r²SCAN+rVV10 predicts that a freestanding HfO2 membrane with (001) faces and 6 cation layers, derived from the polar oIII polymorph (Pca2_1) (c as the polar axis, (1×2) cell, adsorbates: 2 OH⁻ (positive face) and 2 H⁺ (negative face), defects per 52 Å² cell: 1 Be_Hf and 1 V_O, dopant site: outermost cation layer at the negative polar face) (remark: this method missed its lab check; includes a lasting rearrangement of the host; the doped film is only metastable with the dopants in the middle) has a segregation energy from the film's middle (negative if favorable) of -2.148 eV per Be.